Relaxed structures from a DFT study of CHOH adsorbed on Rh(111) precovered with 9.9 F per nm²

They can include metastable forms and reference structures, such as a clean host or a free molecule. Learned potentials proposed many of the starting structures, and made any amorphous part.

A slab (CF10H2ORh64), relaxed in rev-vdW-DF2 with the first 32 atoms held:
78
Lattice="10.7803 0 0 -5.3901 9.336 0 0 0 22.5" pbc="T T F"
Rh 0 1.556 6
Rh 2.695 1.556 6
Rh 5.39 1.556 6
Rh 8.085 1.556 6
Rh -1.347 3.89 6
Rh 1.347 3.89 6
Rh 4.043 3.89 6
Rh 6.738 3.89 6
Rh -2.695 6.224 6
Rh 0 6.224 6
Rh 2.695 6.224 6
Rh 5.39 6.224 6
Rh -4.043 8.558 6
Rh -1.348 8.558 6
Rh 1.348 8.558 6
Rh 4.043 8.558 6
Rh 1.347 0.778 8.2
Rh 4.043 0.778 8.2
Rh 6.738 0.778 8.2
Rh 9.433 0.778 8.2
Rh 0 3.112 8.2
Rh 2.695 3.112 8.2
Rh 5.39 3.112 8.2
Rh 8.085 3.112 8.2
Rh -1.347 5.446 8.2
Rh 1.347 5.446 8.2
Rh 4.043 5.446 8.2
Rh 6.738 5.446 8.2
Rh -2.695 7.78 8.2
Rh 0 7.78 8.2
Rh 2.695 7.78 8.2
Rh 5.39 7.78 8.2
Rh 5.389 0.001 10.336
Rh 9.429 2.328 10.343
Rh 0.004 4.676 10.343
Rh 0.001 0.008 10.388
Rh 2.679 0.007 10.353
Rh 8.083 0.003 10.399
Rh 1.336 2.342 10.449
Rh 4.03 2.344 10.353
Rh 6.731 2.329 10.405
Rh -2.684 4.662 10.387
Rh 2.691 4.664 10.388
Rh 5.398 4.654 10.378
Rh -4.027 7.005 10.379
Rh -1.348 7.012 10.403
Rh 1.344 7.003 10.399
Rh 4.031 7.009 10.469
Rh 0.012 1.525 12.541
Rh 5.373 1.548 12.502
Rh 2.688 1.561 12.526
Rh 8.036 1.558 12.537
Rh -1.33 3.882 12.483
Rh 1.385 3.9 12.542
Rh 4.05 3.88 12.533
Rh 5.44 6.197 12.48
Rh -0.027 6.266 12.532
Rh -4.032 8.561 12.534
Rh -1.349 8.578 12.502
Rh 1.332 8.567 12.513
Rh 6.722 3.841 12.554
Rh -2.66 6.265 12.557
Rh 2.759 6.241 12.697
Rh 4.057 8.491 12.694
F 9.571 0.663 14.148
F 3.991 0.808 14.078
F -0.181 3.212 14.104
F 6.598 5.54 14.124
F 7.425 2.699 14.213
F 1.548 5.356 14.159
F -1.303 6.225 14.213
C 3.726 7.187 14.336
F 4.1 3.856 14.453
F -3.996 8.544 14.454
F 1.084 8.712 14.505
H 4.64 6.657 14.68
H 2.151 8.099 15.079
O 3.039 7.586 15.339

A slab (CF10H2ORh64), relaxed in rev-vdW-DF2 with the first 32 atoms held:
78
Lattice="10.7803 0 0 -5.3901 9.336 0 0 0 22.5" pbc="T T F"
Rh 0 1.556 6
Rh 2.695 1.556 6
Rh 5.39 1.556 6
Rh 8.085 1.556 6
Rh -1.347 3.89 6
Rh 1.347 3.89 6
Rh 4.043 3.89 6
Rh 6.738 3.89 6
Rh -2.695 6.224 6
Rh 0 6.224 6
Rh 2.695 6.224 6
Rh 5.39 6.224 6
Rh -4.043 8.558 6
Rh -1.348 8.558 6
Rh 1.348 8.558 6
Rh 4.043 8.558 6
Rh 1.347 0.778 8.2
Rh 4.043 0.778 8.2
Rh 6.738 0.778 8.2
Rh 9.433 0.778 8.2
Rh 0 3.112 8.2
Rh 2.695 3.112 8.2
Rh 5.39 3.112 8.2
Rh 8.085 3.112 8.2
Rh -1.347 5.446 8.2
Rh 1.347 5.446 8.2
Rh 4.043 5.446 8.2
Rh 6.738 5.446 8.2
Rh -2.695 7.78 8.2
Rh 0 7.78 8.2
Rh 2.695 7.78 8.2
Rh 5.39 7.78 8.2
Rh 5.393 0.004 10.336
Rh 9.432 2.328 10.344
Rh 8.081 4.671 10.335
Rh 2.682 0.002 10.351
Rh 8.079 0.005 10.388
Rh 10.776 0.003 10.399
Rh 1.342 2.334 10.423
Rh 4.036 2.344 10.353
Rh 6.738 2.334 10.436
Rh -0.011 4.662 10.396
Rh 2.675 4.664 10.401
Rh 5.381 4.653 10.367
Rh -4.037 7.011 10.378
Rh -1.343 7.011 10.401
Rh 1.333 6.994 10.397
Rh 4.02 7.008 10.462
Rh 0.033 1.543 12.549
Rh 2.705 1.548 12.504
Rh 8.054 1.536 12.535
Rh 5.39 1.556 12.526
Rh -1.371 3.88 12.485
Rh 4.049 3.877 12.533
Rh 6.7 3.883 12.536
Rh 5.425 6.201 12.48
Rh -2.67 6.263 12.525
Rh -4.038 8.548 12.535
Rh -1.35 8.578 12.498
Rh 1.327 8.577 12.512
Rh 1.361 3.847 12.565
Rh -0.044 6.268 12.556
Rh 2.743 6.24 12.682
Rh 4.055 8.486 12.694
F 9.335 0.684 14.132
F 4.035 0.806 14.077
F 8.292 3.239 14.12
F 6.442 5.38 14.138
F 1.39 5.475 14.117
F 0.703 2.68 14.213
F -1.402 6.237 14.211
C 3.72 7.16 14.334
F 3.968 3.85 14.452
F -4.025 8.553 14.454
F 1.086 8.695 14.509
H 4.63 6.625 14.679
H 2.146 8.071 15.079
O 3.032 7.553 15.338

A slab (CF10H2ORh64), relaxed in rev-vdW-DF2 with the first 32 atoms held:
78
Lattice="10.7803 0 0 -5.3901 9.336 0 0 0 22.5" pbc="T T F"
Rh 0 1.556 6
Rh 2.695 1.556 6
Rh 5.39 1.556 6
Rh 8.085 1.556 6
Rh -1.347 3.89 6
Rh 1.347 3.89 6
Rh 4.043 3.89 6
Rh 6.738 3.89 6
Rh -2.695 6.224 6
Rh 0 6.224 6
Rh 2.695 6.224 6
Rh 5.39 6.224 6
Rh -4.043 8.558 6
Rh -1.348 8.558 6
Rh 1.348 8.558 6
Rh 4.043 8.558 6
Rh 1.347 0.778 8.2
Rh 4.043 0.778 8.2
Rh 6.738 0.778 8.2
Rh 9.433 0.778 8.2
Rh 0 3.112 8.2
Rh 2.695 3.112 8.2
Rh 5.39 3.112 8.2
Rh 8.085 3.112 8.2
Rh -1.347 5.446 8.2
Rh 1.347 5.446 8.2
Rh 4.043 5.446 8.2
Rh 6.738 5.446 8.2
Rh -2.695 7.78 8.2
Rh 0 7.78 8.2
Rh 2.695 7.78 8.2
Rh 5.39 7.78 8.2
Rh -2.69 4.663 10.346
Rh 5.372 4.664 10.345
Rh -4.048 7.012 10.348
Rh 2.703 0.015 10.408
Rh 5.385 0.005 10.356
Rh 1.342 2.341 10.432
Rh 4.034 2.346 10.373
Rh 6.734 2.334 10.429
Rh 9.431 2.336 10.354
Rh 0.019 4.683 10.407
Rh 2.692 4.681 10.385
Rh -1.35 7.006 10.416
Rh 1.347 7.01 10.385
Rh 2.682 9.33 10.355
Rh 5.388 9.331 10.363
Rh 4.019 7.016 10.458
Rh -0.026 1.541 12.507
Rh 5.417 1.58 12.533
Rh 8.058 1.566 12.52
Rh -1.365 3.877 12.516
Rh 4.07 3.898 12.524
Rh 6.738 3.861 12.526
Rh -2.705 6.208 12.499
Rh 5.416 6.203 12.478
Rh -4.048 8.543 12.525
Rh 1.341 8.591 12.511
Rh 2.658 1.565 12.565
Rh 1.327 3.866 12.566
Rh -0.052 6.236 12.555
Rh -1.366 8.528 12.556
Rh 2.749 6.255 12.695
Rh 4.048 8.511 12.685
F 9.374 0.833 14.107
F 4.159 0.909 14.083
F 1.403 5.45 14.121
F 6.769 5.38 14.083
F 1.665 2.503 14.191
F -0.969 7.21 14.2
C 3.758 7.174 14.311
F -1.38 3.876 14.429
F 4.151 4.021 14.439
F -4.094 8.493 14.444
F 1.247 8.837 14.51
H 4.667 6.612 14.635
H 2.236 8.157 15.074
O 3.11 7.59 15.33
